Li (Fm-3m) was studied in WC (remark: doubtful: it includes the strain energy of another functional's geometry), where its energy relative to the bcc structure equals 1.26 meV/atom. Within SevenNet-0 (machine-learned potential), Rb (I4/mmm) (remark: doubtful: the result may have an error that comes from the set-up or the analysis) is found to have an energy relative to the bcc structure of 0.00 meV/atom. Within PET-OMAD-S (machine-learned potential), Na (Fm-3m) is found to have an energy relative to the bcc structure of -1.37 meV/atom. hcp K was studied in PET-OMAD-S (machine-learned potential), where its energy relative to the bcc structure equals -0.08 meV/atom.